Calculated properties

LAK on r²SCAN geometries gives a Ga atom (bonded to 4 O; 2.89 Å from the defect) at an O vacancy holding one H (charge +1; as H on metal; the missing O was bonded to 3 Ga; nearest metals Ga at 1.9 Å, Ga at 2.0 Å, Ga at 2.1 Å, Ga at 3.0 Å and Ga at 3.5 Å) in amorphous Ga-Zn-O with Ga:Zn = 5:1 (remark: such values missed their lab check; a learned potential made the glass; the sign means little, as η is near 1) a C_Q (e²qQ/h) of ⁷¹Ga of 8.5 MHz.

RPBE on rescaled r²SCAN geometries gives interstitial C in Os in P63/mmc (most stable site, C next to 6 Os, C taken from diamond) (remark: the same calculation in r2SCAN missed its lab check on heats of solution) an energy of solution ΔE_sol (ZPE not included) of 2.92 eV.

PBEsol on rescaled r²SCAN geometries gives B interstitial migration in hexagonal Pd2Si in #189 (remark: not checked against measurements) a classical energy barrier to three-dimensional migration (no ZPE) of 1.38 eV and an activation energy for three-dimensional migration including r2SCAN zero-point energy of 1.37 eV.

RPBE ΔSCF on r²SCAN+rVV10 geometries gives a surface Ta atom (bonded to 5 N, and to Co of the adsorbate; 0.6 Å below the adsorbate-free surface's top heavy atom; one of 2 alike) beside intact adsorbed CoCp2 on bare cubic TaN(100), distorted (coverage 0.65 per nm²) (remark: its lab check passed, but had no case like this; the thin slab distorts; the surface is metastable, as it has a lower form; partly dissociated, with a bond stretched by over 18%; the slab is probably too thin, so it may be 0.4 eV off; its calibration, in a metal, may not carry over) an EB(Ta 4f7/2) (EF = 0, calibrated to one experimental line) of 23.70 eV.

RPBE//rev-vdW-DF2 gives F-precovered Rh(111) (11.9 F per nm²) with adsorbed N2H4 (cell cross-section 1.01 nm^2) (remark: the same calculation in rev-vdW-DF2 missed its lab check on clean surfaces) a ΔE_ads (negative for stable adsorption) of -1.90 eV and a weakening of adsorption relative to the clean surface (positive if weaker) of -1.30 eV.

DFT-r2SCAN predicts that Ti_Zn-doped Zn2SnO4 (P4122) at 3.12% Zn-site occupancy, 7.7×10²⁰ cm⁻³ (q = 0 dopants repeated periodically, site bonded to 6 O, r2SCAN lattice constants of the undoped host) (remark: not checked against measurements) has a (EF − E_CBM)_SOC − (EF − E_CBM)_noSOC for the rigid-band pristine host with the same number of electrons of 0.000 eV.

DFT-PBEsol predicts that polar orthorhombic HfO2 (space group 29) with cation-site Lu at 6.25% and compensating O vacancies on 1.56% of the O sublattice (uniform switching with polar-spacer interchange, (001) film, ε_biax = 0%, one quasirandom Hf30Lu2O63 cell) (remark: not checked against measurements) has a polarization reversal barrier of 62.8 meV per formula unit, an energy offset of the reversed-polarization state from the starting state, without dopant migration of 14.4 meV per formula unit and a Ps = ΔP/2 along the c axis of 49.9 μC cm⁻².

r²SCAN+rVV10 on rev-vdW-DF2 geometries predicts that an ordered monolayer of the phosphonic acid C7H9O3P (R-PO(OH)2 → RPO3H* + ½ H2, R = benzyl) on pristine Ag(111) (remark: not checked against measurements; a small difference, which magnifies errors) has a reaction energy ΔEr per molecule inserted into the monolayer (from 3.47 to 3.97 molecules/nm², negative if downhill) of -1.5 eV and a reaction energy ΔEr per molecule inserted into the monolayer (from 3.97 to 4.63 molecules/nm², negative if downhill) of -1.9 eV.

r²SCAN+rVV10 gives atomic N adsorbed on fluorinated wurtzite ZnO(0001), with 5.6 bridging F per nm² (coverage 0.92 per nm²) (remark: not checked against measurements; the slab has an unscreened polarization field; a bond of the surface opens) a binding energy to the surface (negative if bound) of -1.79 eV and a binding energy relative to ½ N2 (negative = more stable than ½ N2) of 3.00 eV.

r²SCAN+rVV10 predicts that the reaction Sr-O + H2 → Sr-H + H-O of one molecule with one Sr-O bond in SrTiO3 in non-crystalline form (one representative 2.36 Å Sr–O bond, attacked Sr bonded to 8 O, leaving O bonded to 1 Ti and 3 Sr at 102°, 110° and 118° to the bond, before the molecule arrives) (remark: a learned potential made the glass) has a net Bader charge of the strontium atom under attack of 1.62 e and an atoms-in-molecules (AIM) net charge of the leaving oxygen of -1.28 e.

harmonic transition-state theory on rev-vdW-DF2 predicts that the splitting of surface-bound CH3CH2I into surface-bound CH2CH2I and H on the iridium (111) surface already carrying 1.9 ethylcyclopentadienyl ligands per square nanometer (cell cross-section 1.61 nm^2) (remark: this method missed its lab check on clean surfaces' barriers; further bonds break past the saddle) has a log10 kf(200 °C) in s⁻¹ of 10.7, a log10 kf(300 °C) in s⁻¹ of 11.1, a log10 kf(400 °C) in s⁻¹ of 11.4 and a log10 of the backward rate constant in site⁻¹ s⁻¹ at 300 °C and unit coverages of 11.4.

PBEsol ΔSCF on r²SCAN geometries predicts that an O atom (bonded to 1 Al at 1.81 Å and 2 Hf at 1.96 to 2.12 Å; bonded to the added Al; 2.0 Å into the monoclinic HfO2(001) from the electrode's outer plane) at Al on Ta's site (0.3 Å outside the electrode's outer plane) in a stack of monoclinic HfO2(001) sandwiched between TaN(001) electrodes (remark: atoms' shifts narrowly missed their lab check; one small model of the interface; the stack has a lower, rebuilt form; includes a wider rearrangement of the stack) has an O 1s binding energy shift with respect to the same atom without the defect of 0.79 eV, a contribution of initial-state effects to the oxygen 1s XPS shift compared with the same atom without the defect of 0.46 eV and a final-state component of the O 1s CLS vs. the same atom in the defect-free cell of 0.33 eV.

harmonic transition-state theory on rev-vdW-DF2 predicts that the splitting of surface-bound SiCl3I into surface-bound SiCl2I and one chlorine adatom on the nickel/silicon-terminated (010) face of NiSi (b the shortest axis, c the longest) (remark: this method missed its lab check on barriers; only an estimate, as no saddle converged) has a log10 kf(200 °C) in s⁻¹ of 10.5, a log10 kf(300 °C) in s⁻¹ of 10.8, a log10 kf(400 °C) in s⁻¹ of 11.0, a log10 of the backward rate constant in site⁻¹ s⁻¹ at 300 °C and unit coverages of -1.0 and a log10 of the fraction of gas-phase collisions with the surface that lead to reaction at 300 °C of -0.8.

G0W0@ωB97X-D3(BJ)//ωB97X-D3(BJ) predicts that gaseous TaCl4(O2CH) (name: tetrachloro(formato)tantalum) (remark: not checked against measurements) has a BE of occupied level 13 (levels counted from the highest, degeneracies grouped) of 14.9 eV, a BE of occupied level 14 (levels counted from the highest, degeneracies grouped) of 16.9 eV, a BE of occupied level 15 (levels counted from the highest, degeneracies grouped) of 17.8 eV, a BE of occupied level 16 (levels counted from the highest, degeneracies grouped) of 18.3 eV, a BE of occupied level 17 (levels counted from the highest, degeneracies grouped) of 21.7 eV and a BE of occupied level 18 (levels counted from the highest, degeneracies grouped) of 24.8 eV.

r²SCAN+rVV10 gives a Hf atom (bonded to 4 N, and to 2 F of the surface) of intact adsorbed Hf(NMe2)4 on AlN(10-10), with one F on each top Al and one H on each top N (1.08 nm⁻² coverage) a smallest bond length d(Hf–N) of 2.03 Å, a largest bond length d(Hf–N) of 2.27 Å, a minimum adsorbate–substrate bond length d(Hf–F) of 2.29 Å, a length of the longest bond from hafnium to surface fluorine of 2.43 Å and a perpendicular height above the outermost heavy atom of the adsorbate-free substrate of 1.8 Å.

HSE06 on r²SCAN geometries predicts that Ti-substituted 3C-SiC (F-43m) at a doping level of 3.0×10²¹ atoms/cm³ (6.25% of Si lattice positions) (periodic neutral impurities, r2SCAN lattice of the undoped host, spin-orbit coupling neglected) (remark: not checked against measurements) has a mean energy of the third-lowest Ti d level in the conduction band (above the valence band edge) of 4.98 eV, a bottom of the third-lowest Ti d level in the conduction band (above the valence band edge) of 4.70 eV, a top of the third-lowest Ti d level in the conduction band (above the valence band edge) of 5.36 eV, a filling of the third-lowest Ti d level in the conduction band of 0.0 % and a share on Ti of the third-lowest Ti d level in the conduction band of 48 %.

DFT-HSE06 gives a pair made of substitutional Ge on the Zr site and substitutional Y on the Zr site (Ge_Zr–Y_Zr) in m-O2Zr (charge 0, spin 1/2, about C1 symmetry, nucleus: O with 3 Zr at 2.05 to 2.17 Å, 2.74 Å from the atom with the most spin) (remark: a lower, rearranged state exists) a ¹⁷O A-tensor eigenvalue of smallest magnitude of 0.31 MHz, a ¹⁷O principal hyperfine coupling constant (middle by magnitude) of 0.36 MHz, a ¹⁷O A-tensor eigenvalue of largest magnitude of -8.96 MHz and a core-polarization contribution to the ¹⁷O isotropic hyperfine coupling constant of 2.43 MHz.

optB88-vdW//rev-vdW-DF2 predicts that adsorbed CH3 on Mo(321) with preadsorbed (CH3)3CN at 3.0 per nm² (cell cross-section 1.67 nm^2) (remark: the same calculation in rev-vdW-DF2 missed its lab check on clean surfaces; the layer has a lower arrangement that the search missed; the search may have missed a lower arrangement of the layer) has a ΔE_ads (negative for stable adsorption) of -2.65 eV.

DFT-r2SCAN predicts that F_O in a-InGaZnO4 (charge -1, as a fluoride ion, with two electrons trapped near it, with F bonded to In at 2.15 Å, In at 2.23 Å, In at 2.29 Å) (remark: a learned potential made the glass; in a larger cell the conduction band may take its electrons) has a highest harmonic LVM wavenumber of the defect in a rigid host of 356 cm-1 and a q_Bader of that F of -0.80 e.

LAK on r²SCAN geometries gives an O atom (bonded to 1 In, 1 Ga and 2 Zn; 2.90 Å from the defect) at interstitial H (charge -1; as a hydroxyl; nearest metals Zn at 2.4 Å, Zn at 2.4 Å, Zn at 2.4 Å, Ga at 2.6 Å and In at 2.7 Å) in amorphous In-Ga-Zn-O (In:Ga:Zn = 5:1:6) (remark: such values missed their lab check; a learned potential made the glass; it may ionize in a larger cell; metals trap two of the electrons, and in HSE06 such forms are almost never as stable as charge +1; includes a lasting rearrangement of the glass) a ¹⁷O NMR quadrupolar coupling parameter C_Q of 2.49 MHz.

DFT-r2SCAN gives the 19 O atoms (those within 4 Å of the defect) at an O vacancy with one H 3.1 Å away (charge -1; as H on metal; the missing O was bonded to 2 Ga and 1 Zn; the metals nearest to the vacant site are In at 1.8 Å, Zn at 2.1 Å, Ga at 2.7 Å, In at 3.0 Å and Ga at 3.1 Å) in amorphous In-Ga-Zn oxide (In:Ga:Zn = 1:1:2) (remark: not checked against measurements; a learned potential made the glass; it may ionize in a larger cell; metals trap two of the electrons, and in HSE06 such forms are almost never as stable as charge +1; without the cell's charged background, about 0.2 eV higher per unit of positive charge) an average initial-state O 1s BE shift vs. the same atoms in the defect-free cell of -0.09 eV.

RPBE//rev-vdW-DF2 predicts that COOH* on Ru(10-15) at an acac precoverage of 1.8 nm⁻² (1.69 nm² cell, acac: acetylacetonate) (remark: the same calculation in rev-vdW-DF2 missed its lab check on clean surfaces; the clean surface's cell may differ in width) has a weakening of adsorption relative to the clean surface (positive if weaker) of -0.02 eV.

r²SCAN+rVV10 gives a wurtzite-phase Al0.86Sc0.14N (0001) layer between two grounded Co (0001) contacts (8 cation planes thick, ordered alloy with zigzag chains of the rarer cation, hcp Co strained to fit the film, abrupt single-domain model, planes counted from the interface that the polarization points away from) (remark: not checked against measurements; an electrode reconstructed) a mean Bader charge per cation in cation plane 7 of 2.33 e and a mean Bader charge per cation in cation plane 8 of 2.21 e.

LAK on r²SCAN geometries predicts that GaAlAs2 (P-4m2) with Si on 6.25% of the Al sites (6.8×10²⁰ cm⁻³) (ordered alloy, periodic array of neutral dopants, at the undoped r2SCAN lattice, no spin-orbit coupling) (remark: the same calculation in HSE06 missed its lab check; the sampled k-points may miss some valleys) has a Fermi level position with respect to the valence band edge (EF − Ev) of 2.162 eV, an energy upshift ΔE of the fundamental absorption edge of 0.214 eV, an electron optical mass of 0.369 m0 and a ħω_p of 1.60 eV.